Simulation summary

infinite-layer NiLaO2, hafnium substitutional on nickel, 1-in-8 replacement; r2SCAN meta-GGA (remark: doubtful); D(E) averaged from about 0.4 eV below to about 0.4 eV above EF 0.146 states/eV per atom; total spin moment per cell 7.272 μB
Co3Ga3Ge (space group R-3m), neutral Ga-on-Co antisite, 28-atom cell; HSE06 hybrid DFT; D(E) averaged from about 0.4 eV below to about 0.4 eV above EF 0.243 states/eV per atom; spin polarisation in the vicinity of the Fermi level 1.45 %; total spin moment per cell 9.342 μB; highest spin magnetic moment among all atomic sites 1.093 μB
RuRh7Pt4 (space group P-3m1), Au substituting for Rh (site 4 of 4), 3.57% Au; r2SCAN+SOC; D(E) averaged from about 0.4 eV below to about 0.4 eV above EF 1.368 states/eV per atom
Bi4ZnMgCa2 (space group I-4m2), neutral oxygen in an interstitial position, 32-atom supercell; r2SCAN+rVV10; D(E) averaged from about 0.4 eV below to about 0.4 eV above EF 0.171 states/eV per atom
Hf6CN5 (space group R-3); r2SCAN+SOC; D(E) averaged from about 0.4 eV below to about 0.4 eV above EF 0.208 states/eV per atom
Cr3Si-type SnMo3; TM; D(E) averaged from about 0.4 eV below to about 0.4 eV above EF 0.580 states/eV per atom
Ti2Hf3Ge3 (space group P63/mcm); HSEsol; D(E) averaged from about 0.4 eV below to about 0.4 eV above EF 0.383 states/eV per atom
Al2Au4ScCa (space group R-3m), tin substitutional on aluminum, 1-in-8 replacement; SOGGA; D(E) averaged from about 0.4 eV below to about 0.4 eV above EF 0.395 states/eV per atom
MgZr6Sn (space group P-6m2), neutral Sn interstitial, 24-atom cell; DFT (PBEsol); D(E) averaged from about 0.4 eV below to about 0.4 eV above EF 1.015 states/eV per atom
ThSi2-type yttrium disilicide; vdW-DF3-opt1; D(E) averaged from about 0.4 eV below to about 0.4 eV above EF 0.457 states/eV per atom
InLa2CaO (space group P4/mmm), neutral antisite indium on the lanthanum sublattice, 30-atom supercell; HSE06 hybrid DFT; D(E) averaged from about 0.4 eV below to about 0.4 eV above EF 0.411 states/eV per atom
Ir3Cr (space group Pm-3m); r2SCAN meta-GGA; D(E) averaged from about 0.4 eV below to about 0.4 eV above EF 0.688 states/eV per atom; spin polarisation in the vicinity of the Fermi level 36.16 %; highest spin magnetic moment among all atomic sites 2.389 μB
alpha-tin monoxide (space group P4/nmm), germanium substitutional on tin, 1-in-16 replacement; r2SCAN+rVV10; D(E) averaged from about 0.4 eV below to about 0.4 eV above EF 0.038 states/eV per atom
Y3Mg4Sr (space group P4/mmm); MS0; D(E) averaged from about 0.4 eV below to about 0.4 eV above EF 0.909 states/eV per atom
AlZnCuNi (space group P4mm), tin substitutional on aluminum, 1-in-8 replacement; WC; D(E) averaged from about 0.4 eV below to about 0.4 eV above EF 0.348 states/eV per atom
GaPt3Sc4 (space group R-3m), silicon substitutional on gallium, 1-in-4 replacement; r2SCAN meta-GGA; D(E) averaged from about 0.4 eV below to about 0.4 eV above EF 0.555 states/eV per atom
MgSc4PtCu2 (space group R-3m); optB88-vdW; D(E) averaged from about 0.4 eV below to about 0.4 eV above EF 0.822 states/eV per atom
Ti4CaO8 (space group R-3m), nitrogen substitutional on oxygen (site 2 of 2), N doping level: 12.5%; r2SCAN meta-GGA; D(E) averaged from about 0.4 eV below to about 0.4 eV above EF 0.420 states/eV per atom
Al5Ag (space group P-3m1), nickel substitutional on aluminum (site 1 of 3), 1-in-20 replacement; TM (remark: doubtful); D(E) averaged from about 0.4 eV below to about 0.4 eV above EF 0.327 states/eV per atom
CuAgBa2 (space group P-1), neutral silver vacancy, 32-atom supercell; WC; D(E) averaged from about 0.4 eV below to about 0.4 eV above EF 0.688 states/eV per atom
AuAg3GeSb3 (space group P4/mmm); vdW-DF-C09; D(E) averaged from about 0.4 eV below to about 0.4 eV above EF 0.489 states/eV per atom
Rh5Ge2Si (space group Pbam), indium substitutional on silicon, 1-in-4 replacement; vdW-DF2; D(E) averaged from about 0.4 eV below to about 0.4 eV above EF 0.538 states/eV per atom
Zr3N2 (space group R-3c); HSE06 hybrid DFT; D(E) averaged from about 0.4 eV below to about 0.4 eV above EF 0.355 states/eV per atom
Ni3CaSi2 (space group P6/mmm), neutral silicon vacancy, 36-atom supercell; DFT (PBEsol); D(E) averaged from about 0.4 eV below to about 0.4 eV above EF 0.534 states/eV per atom